Simulation summary

Fr3Cu2AgSb2 in C2/m by PET-MAD-S 1.6 (machine-learned potential) => Debye characteristic temperature from elastic data 95.14 K
FeNi4Al3 in Cmmm by PBEsol (remark: not the ground state) => Debye characteristic temperature from elastic data 448.0 K
ordered Si0.5Ge0.3Sn0.2 in Cm by PET-OMAD-S (machine-learned potential) => Debye characteristic temperature from elastic data 337.8 K
Fe5As4 in Imm2 by PET-OMat-S (machine-learned potential) => Debye characteristic temperature from elastic data 382.2 K
Cs2SeF4Cl2 in I4/m by PBEsol => Debye characteristic temperature from elastic data 116.7 K
MgRhSi2 in Cmcm by PBEsol => Debye characteristic temperature from elastic data 454.5 K
RbCdInIBr5 in P1 by MACE-MPA-0+D3(BJ) (machine-learned potential) => Debye characteristic temperature from elastic data 104.7 K
CsRbAg6Te4 in C2/m by HSE06 => Debye characteristic temperature from elastic data 100.0 K
Sc2FeSiGe in C2/m by PBEsol => Debye characteristic temperature from elastic data 504.7 K
GaAl2AsSb2 in Cm by PET-OMat-S (machine-learned potential) => Debye characteristic temperature from elastic data 291.6 K
La2Ir2Ga3 in C2/m by PET-OMAD-S (machine-learned potential) => Debye characteristic temperature from elastic data 217.2 K
La2PtSi2 in C2/m by PBEsol => Debye characteristic temperature from elastic data 271.1 K
ordered CaSi0.5Ge0.5O3 in Fm-3m by MACE-MPA-0 (machine-learned potential) => Debye characteristic temperature from elastic data 835.5 K
ScPbIO6 in P312 by PBEsol => Debye characteristic temperature from elastic data 339.9 K
ScIn2N3 in P-3m1 by PBEsol => Debye characteristic temperature from elastic data 561.5 K
TiNbPdZn in P4mm by PBEsol => Debye characteristic temperature from elastic data 311.4 K
Sr2SbBr in I4_1/amd by LDA => Debye characteristic temperature from elastic data 210.2 K
ordered In0.25Al0.75P0.5As0.5 in Cm by GFN1-xTB (tight binding) => Debye characteristic temperature from elastic data 314.1 K
Y2Pt6Al in C2/m by PBEsol => Debye characteristic temperature from elastic data 266.5 K
TaAlN2 in P3m1 by r²SCAN => Debye characteristic temperature from elastic data 446.1 K
CaLaAl2Si2 in C2/m by r²SCAN => Debye characteristic temperature from elastic data 435.8 K
KLi2AgI4 in Aem2 by HSE06 => Debye characteristic temperature from elastic data 87.02 K
NaZn2InS4 in Cm by r²SCAN => Debye characteristic temperature from elastic data 226.4 K
Hf3Se4 in C2/m by PBEsol => Debye characteristic temperature from elastic data 256.1 K
Ca4Sn2S3O5 in Pm by MACE-MPA-0 (machine-learned potential) => Debye characteristic temperature from elastic data 395.2 K
ordered Zr0.5Ti0.5Sb in P2_1 by PBEsol => Debye characteristic temperature from elastic data 346.8 K
Ti3InN in C2/m by PBEsol => Debye characteristic temperature from elastic data 460.3 K
NaYTl2Cl6 in R-3 by PBEsol => Debye characteristic temperature from elastic data 127.3 K
GaMoO4F in P4/nmm by PBEsol => Debye characteristic temperature from elastic data 456.9 K
Ra2ZrO4 in I4/mmm by PBEsol => Debye characteristic temperature from elastic data 319.5 K
PbCdSn2Te4 in Pmmm by PET-OMat-S (machine-learned potential) => Debye characteristic temperature from elastic data 174.9 K
CaLaPdAg in Pm by r²SCAN => Debye characteristic temperature from elastic data 195.8 K